First-principles data

SrCa3O4 [Pm-3m], Na at the Sr position, 1 out of 4 by r2SCAN+D3(BJ) -> net spin moment of the cell 1 μB, largest spin moment on one atom 0.112 μB
cation-ordered rocksalt lithium orthoniobate, vanadium at the Nb position, 1 out of 4 by HSE06 -> computed widest gap near the Fermi level 4.422 eV, computed gap between filled and empty levels 4.422 eV